DFT results

Formula; Method; ZPE change on adsorption [eV]; net Bader charge of the adsorbate [e]; ΔWF on adsorption, 1.35 nm² per adsorbate [eV]; Maximum harmonic vibrational wavenumber of the adsorbate [cm-1]
adsorbed cyclo-C(CH₂CH₃)CH₂CH₂CHCHCH on the (101̄5) surface of ruthenium; rev-vdW-DF2; -0.04; -0.26; -0.71; 3055